Formula & Space group & Theory & Remark & Electron effective mass m* [m_0] \\
\hline
MgHg2ZnTe4 & I-42m & DFT (PBEsol) & - & 0.04 \\
CdHg2ZnS3Se & Pm & r2SCAN meta-GGA & - & 0.08 \\
CsKWO2F4 & Cm, No. 8 & SCAN+rVV10 & doubtful & 6.13 \\
FeOsC8O8 & C2/m, No. 12 & r2SCAN+rVV10 & doubtful & 4.49 \\
LiNbOsSn & F-43m, No. 216 & SCAN & - & 0.38 \\
Ga4SbAsBi2 & I-4, No. 82 & MGGAC & - & 0.03 \\
LiNbRhTl & F-43m, No. 216 & r2SCAN meta-GGA & - & 0.36 \\
KRbSnCl6 & P3m1, No. 156 & DFT (PBEsol) & - & 0.59 \\